Crystal	Symmetry	Theory	Bulk modulus [GPa]
Mn₂FeTi₃(PO₄)₆	#146	r2SCAN+U	128
Ti₈Al₄C₃O	#164	r²SCAN	151
ZnGeF6	R-3	r²SCAN	36
CaBiSbO6	P-31c	r²SCAN	100
HoAg2In	Fm-3m	r²SCAN	89
ordered Ag₂Te₀.₅Se₀.₅	#38	r²SCAN	54
NbNiRu	#38	r²SCAN	244
Y₂Cr₂C₃	#12	r²SCAN	154